Computed values

| crystal | symmetry | method | calculated energy band gap [eV] |
|---|---|---|---|
| Ag2HgSiTe2S2 | C2 | r2SCAN | 0.63 |